Ag7In3 in C2/m, (110) surface, 8.1 Å film; r2SCAN; E_surf: 0.86 J/m2
BaN₃Cl in P2₁/m, (010) face, film thickness 6.7 Å; HSE06; E_surf: 0.31 J/m2
intermetallic Mg₈Au₃Sn₂ in Cmmm, (010) face, film thickness 13.7 Å; TM (remark: doubtful: it includes the strain energy of another functional's geometry); E_surf: 0.94 J/m2
intermetallic Pd₃Cu₂ in P4/mmm, (110) face, film thickness 7.7 Å; PBEsol; E_surf: 1.87 J/m2
HgSe (mercury(II) selenide) in Pmmn, (100) face, film thickness 4.3 Å; PBEsol; E_surf: 0.16 J/m2
V₃Ti₅C₂N₂ in Cm, (010) face, film thickness 3.4 Å; PET-OMat-S (machine-learned potential); E_surf: 2.32 J/m2
MgC₂ (magnesium dicarbide) in P4₂/mnm, (110) face, film thickness 13.9 Å; HSE06; E_surf: 0.75 J/m2
chromium palladium arsenide (CrPdAs) in Pnma, (001) face, film thickness 3.8 Å; PBEsol; E_surf: 1.37 J/m2
MgZn2S3 in Cmc21, (100) surface, 11.6 Å film; LAK (remark: doubtful: it includes the strain energy of another functional's geometry); E_surf: 0.53 J/m2
intermetallic Ni₃AgAl₄ in P4/mmm, (110) face, film thickness 4.1 Å; HSE06 (remark: doubtful: it includes the strain energy of another functional's geometry); E_surf: 1.51 J/m2
intermetallic Rh₅In₆ in Immm, (001) face, film thickness 13.6 Å; HSEsol (remark: doubtful: it includes the strain energy of another functional's geometry); E_surf: 1.36 J/m2
ScO in R-3m, (11-20) surface, 9.8 Å film; WC (remark: doubtful: it includes the strain energy of another functional's geometry); E_surf: 1.30 J/m2
intermetallic Sc₂Zn₃Al in P6₃/mmc, (10-10) face, film thickness 9.1 Å; rev-vdW-DF2 (remark: doubtful: it includes the strain energy of another functional's geometry); E_surf: 1.48 J/m2
niobium nitride (Nb₃N) in Pnma, (001) face, film thickness 8.1 Å; r2SCAN; E_surf: 2.69 J/m2
copper tin phosphide (Cu₂SnP₂) in P-3m1, (10-11) face, film thickness 11.8 Å; LDA (remark: doubtful: it includes the strain energy of another functional's geometry); E_surf: 0.66 J/m2
intermetallic Nb₄VGa₃ in I4/mcm, (101) face, film thickness 8.9 Å; HSE06 (remark: doubtful: it includes the strain energy of another functional's geometry); E_surf: 2.40 J/m2